Calculated properties

[r2SCAN+U+rVV10] V6O5F19 in Cm: energy above hull = 15 meV/atom
[r2SCAN+U shifted to the HSE06 gap] FeMgLa2O6 in No. 12: efficiency of an ideal solar cell 0.5 μm thick by direct absorption = 11.5 %
[r2SCAN with HSE06 band edges] ordered Sr0.5Ca0.5O in No. 141, gadolinium at the calcium position (Gd_Ca), at the chemical potential limit most favorable to the defect (remark: further charges may be stable): formation energy with Fermi level in mid gap = -1.64 eV
[r2SCAN] IrMo2B2 in No. 127: field gradient Vzz (Ir) = 5.09 ×10²¹ V/m², field gradient's asymmetry (Ir) = 0.00